Computed values

Formula & Symmetry & Theory & E_form [eV atom⁻¹] \\
\hline
rhombohedral La4Ni2GaSi3BrF & R3m, no. 160 & r²SCAN+rVV10 & -1.4 \\